Calculated properties

Calculations on an ultrathin sheet of GeS (in-plane εxx = εyy = +2.4%) with LDA yield a hole conductivity effective mass (directional harmonic mean) of 0.631 m0. With PBEsol, we obtain for Sn2HfS6 (P-3m1) (-3% biaxial strain in the (0001) plane, other dimensions held) a hole conductivity effective mass (directional harmonic mean) of 0.350 m0. With PBEsol, we obtain for TlPO3 (P-421c) (uniaxial [001] strain of -1%) a hole conductivity effective mass (directional harmonic mean) of 1.259 m0, an elastic strain energy of 0.188 meV atom⁻¹ and a uniaxial tensile stress (negative in compression) of -0.202 GPa. Calculations on InGa2AlP4 (Pm) (-1% uniaxial strain along [001]) with LDA yield a hole conductivity effective mass (directional harmonic mean) of 0.243 m0.